Task: estimate the r2SCANh result for ordered Ga0.5Al0.5As (R3m, #160).
Answer: ΔHf -0.57 eV atom⁻¹

Task: estimate the r2SCAN meta-GGA result for CsBaRhH6 (F-43m, #216).
Answer: ΔHf -0.52 eV atom⁻¹

Q: What does HSE06 hybrid DFT give for cadmium hafnate (R3c, #161)?
A: The ΔHf is -2.59 eV atom⁻¹.

Task: estimate the r2SCAN+U+rVV10 result for Rb2CuFeCl6 (Fm-3m, #225).
Answer: ΔHf -1.51 eV atom⁻¹

Task: estimate the r2SCAN meta-GGA result for LiSc2Ir (Fm-3m, #225).
Answer: ΔHf -0.69 eV atom⁻¹

In the lab, Rh2S3 (Pbcn) shows a formation enthalpy of -262.47 kJ/mol (298 K).
Task: estimate the r2SCAN meta-GGA result for dirhodium trisulfide (Pbcn, #60).
Answer: ΔHf -0.63 eV atom⁻¹

Task: estimate the GGA-PBE result for Li5OBr3 (Cmmm).
Answer: ΔHf -1.57 eV atom⁻¹

Task: estimate the r2SCAN+rVV10 result for aluminum orthoniobate (Cmc2_1, #36).
Answer: ΔHf -3.09 eV atom⁻¹

Task: estimate the r2SCAN+rVV10 result for LiWBr5 (C2/m, #12).
Answer: ΔHf -0.85 eV atom⁻¹

Q: What does r2SCAN meta-GGA give for La2Ti3O9 (P4/mmm, #123)?
A: The ΔHf is -3.55 eV atom⁻¹.

Task: estimate the r2SCAN+U result for YFO (P6_3cm, #185).
Answer: ΔHf -2.85 eV atom⁻¹

Task: estimate the r2SCAN+rVV10 result for NbReO4Br4 (C2, #5).
Answer: ΔHf -1.47 eV atom⁻¹

Q: What does r2SCAN+D4 give for IrSeBr (Pnma) (no spin)?
A: The ΔHf is -0.32 eV atom⁻¹.

In experiments on KMnCl3 (phase not stated), the formation enthalpy is -223.4 kcal/mol, or -1.938 eV/atom (298 K, solution calorimetry).
Q: What does r2SCAN+U give for KMnCl3 (P6322)?
A: The ΔHf is -1.88 eV atom⁻¹.

Task: estimate the r2SCAN+U result for NiVF6 (R-3, #148).
Answer: ΔHf -2.75 eV atom⁻¹

Q: What does HSE06 hybrid DFT give for YCd4O(BO3)3 (Cm, #8)?
A: The ΔHf is -2.11 eV atom⁻¹.

Q: What does r2SCAN+rVV10 give for BaZn2Ge2 (I4/mmm, #139)?
A: The ΔHf is -0.46 eV atom⁻¹.

Q: What does r2SCAN meta-GGA give for YbScS2 (R-3m, #166)?
A: The ΔHf is -2.29 eV atom⁻¹.

Q: What does r2SCAN+rVV10 give for TlSbP2Se6 (P2_1, #4)?
A: The ΔHf is -0.26 eV atom⁻¹.

Task: estimate the r2SCAN+U result for MgFe2F7 (P1, #1).
Answer: ΔHf -2.92 eV atom⁻¹

Task: estimate the r2SCAN+D4 result for sulfurous oxychloride (P2_1/c, #14).
Answer: ΔHf -0.67 eV atom⁻¹

Task: estimate the GGA-PBE result for LiNdSb2 (P4/nmm, #129).
Answer: ΔHf -0.86 eV atom⁻¹

Task: estimate the r2SCAN+U result for lithium zinc orthosilicate (I-42m, #121).
Answer: ΔHf -2.55 eV atom⁻¹

Task: estimate the r2SCAN+U result for Fe3VO6 (R32, #155).
Answer: ΔHf -1.90 eV atom⁻¹